Computed values

[DFT (r2SCAN)] Pt2Ni12Si7 in No. 174, point defect Vac_Pt^{0} (site 1 of 2), 42-atom simulation cell: density of states within about 0.4 eV of the Fermi level = 0.425 states/eV per atom
[DFT (r2SCAN)] tetragonal Pt3Al in No. 127, point defect Ag_Al, on 1 of 8 sublattice sites: density of states within about 0.4 eV of the Fermi level = 0.601 states/eV per atom